First-principles data

With r2SCAN, we obtain for a (001)-oriented surface of Y7ScO12 (C2/c, #15) (top layer Y, then Y2O6, from the bulk band edges) a conduction band minimum below the vacuum level of 0.41 eV. With HSE06, we obtain for a configurationally random alloy of PtSeS (P-3m1, #164) a calculated min. direct Eg (sampled k-points) of 1.31 eV. Calculations on a (01-12)-oriented surface of Eu3As2S8 (R-3c, #167) (top layer 2 S, then Eu) with r2SCAN+rVV10 yield a m_loc of the uppermost Eu sites of 6.76 μ_B. With r2SCAN, we obtain for a random alloy of AgAlS0.5Se1.5 (I-42d) an enthalpy of mixing of 3.9 meV atom⁻¹, an interaction parameter Ω of 0.042 eV per shared site, a mass per unit volume of 4.72 g/cc and a unit-cell volume increase over the Vegard value of -0.1 %. With r2SCAN+rVV10 with HSE06 band edges, we obtain for the point defect Sr_K in RbKS (Pnma, #62) a transition level ε(+/0) measured from the VBM of 3.33 eV and a donor ionization energy (+/0) of 0.08 eV. With r2SCAN with HSE06 band edges, we obtain for the point defect V_Cl in Tm4O4(BO3)Cl (P21/c, #14) (remark: further charges may be stable; 4f levels left out) a transition level ε(+/0) measured from the VBM of 4.78 eV, a donor ionization energy (+/0) of 1.75 eV, an acceptor ionization energy (0/-) of 5.51 eV and a transition level ε(0/-) measured down from the CBM of 1.02 eV. Calculations on the point defect V_Ge in ordered Sn0.5Ge0.5Te (R3m, #160) (growth conditions most conducive to defect formation) with r2SCAN+rVV10 with HSE06 band edges (remark: Its formation energy is below zero at every Fermi level, so either the crystal takes up this defect in bulk, or a competing phase that would limit it isn't listed) yield an energy of defect formation with the Fermi level at the gap centre of -0.44 eV. Calculations on a (110)-oriented surface of BaCaGa4O8 (Imm2, #44) (top layer half a layer of Ba, then GaO, from the bulk band edges) with HSE06 yield an ionisation energy of 7.44 eV. Calculations on Al_Hf–F_O in monoclinic HfO2 with HSE06 (remark: the host may rearrange around Al_Hf–F_O(+2)) yield a transition level ε(2+/+) measured from the VBM of 0.23 eV and a transition level ε(2+/+) measured down from the CBM of 5.45 eV. With HSE06, we obtain for a (010)-oriented surface of Rb2Ni(SeO4)2·6H2O (P21/c, #14) (top layer O, then OH, from the bulk band edges) a conduction band minimum below the vacuum level of 2.10 eV. With r2SCAN+rVV10, we obtain for a (010)-oriented surface of orthorhombic CsPbBr3 (Pnma, #62) (top layer Br, then Pb and, on the other side, top layer CsBr, then Br) an avg. surface energy γs of 0.23 J/m^2 and a mean direction-averaged surface stress (tensile positive) of 0.0 N/m. With HSE06, we obtain for the (110) surface of KInTe2 (I4/mcm) (ending in half a plane of K over Te, from the bulk band edges) an ionisation energy of 3.80 eV. Calculations on a (01-13)-oriented surface of 1T-VS2 (top layer S, then V) with r2SCAN+rVV10 yield an outward relaxation of surface S atoms relative to the slab center of -0.01 Å. Calculations on the point defect Mg_i in MgBe2Te3 (Cc, #9) with r2SCAN+rVV10 with HSE06 band edges yield an E_ZPL (hole capture, initial charge +1) of 2.00 eV, a reorganisation energy λ for hole capture by a centre of charge +1 of 0.13 eV, a photoluminescence peak energy for radiative recombination of a valence-band hole with the defect in charge state +1 of 1.87 eV and a photoluminescence linewidth at room temperature for recombination of a valence-band hole with the defect in charge state +1 of 0.19 eV. Calculations on the (011) surface of BiCuO3 (Pnma) (ending in half a plane of O over half a plane of Cu, half a plane of O and Bi) with r2SCAN yield a position of filled surface states above the valence band edge of 0.35 eV and a direction-averaged surface stress (tensile positive) of -0.2 N/m. With r2SCAN, we obtain for a (20-1)-oriented surface of Ca4Pd4Si3 (C2/c, #15) (top layer Ca, then Ca and Pd) a direction-averaged surface stress (tensile positive) of 0.5 N/m. Calculations on the point defect La_Ba in Ba3V2O8 (R-3m, #166) (6c (0, 0, 0.21)) with HSE06 (remark: further charges may be stable) yield a transition level ε(+/0) measured from the VBM of 4.22 eV and a donor ionization energy (+/0) of 1.16 eV. Calculations on a self-trapped electron polaron in CaAs2O6 (P-31m, #162) with r2SCAN yield an E_trap of 0.44 eV, an Ec − Et of 2.17 eV, a strain energy of the distorted lattice of 1.73 eV and a barrier height for site-to-site hopping of 0.44 eV. With HSE06, we obtain for the (010) surface of Ba2Ge2Te5 (Pna21) (ending in Te over GeTe, Te and Te, from the bulk band edges) an ionisation energy of 5.59 eV. Calculations on a configurationally random alloy of RhAl0.5Zn0.5 (Pm-3m, #221) with r2SCAN yield an enthalpy of mixing of -55.8 meV atom⁻¹, an interaction parameter Ω of -0.446 eV per shared site, a mass per unit volume of 9.37 g/cc and a unit-cell volume increase over the Vegard value of -0.3 %. Calculations on the (Al_Fe + Fe_Al) defect complex in epsilon-Fe5Al8 (charge: 0) with r2SCAN yield an energy cost of swapping two nearby atoms of 0.39 eV. With r2SCAN with HSE06 band edges, we obtain for the point defect V_S in Cu2Al2Se3S (C2, #5) a photoluminescence linewidth at room temperature for recombination of a valence-band hole with the defect in charge state -1 of 0.27 eV. Calculations on a (101)-oriented surface of stibnite (Sb2S3) (top layer S, then S) with r2SCAN+rVV10 yield a calculated electronic band gap of the surface of 1.34 eV. With r2SCAN with HSE06 band edges, we obtain for the point defect V_Zn in ZnAs2 (P21/c, #14) (Wyck. 4e, frac. coords [0.08, 0.25, 0.39]) (remark: further charges may be stable) an acceptor ionization energy (0/-) of 0.16 eV, a transition level ε(0/-) measured down from the CBM of 0.76 eV, a transition level ε(-/2-) measured from the VBM of 0.54 eV and a transition level ε(-/2-) measured down from the CBM of 0.38 eV.